the Cu₂ZnGeSe₄(001)/orthorhombic SrZrO₃(010) heterojunction was studied in r²SCAN+rVV10 with HSE06 band edges, where its valence offset (film less substrate) equals 1.77 eV and its conduction offset (film less substrate) equals -2.74 eV.

Within r²SCAN+rVV10 with HSE06 band edges, Fd-3m MgAl2O4(100) on Fd-3m ZnCr2O4(100) is found to have a valence offset (film less substrate) of -1.68 eV and a conduction offset (film less substrate) of 1.33 eV.